Calculated properties

| formula | space group | theory | smallest vertical gap relative to the band gap Eg, both from DD-r2SCANH [eV] |
|---|---|---|---|
| AgGa₅Se₄S₄ | P-42m | DD-r2SCANH with spin-orbit coupling | 0.26 |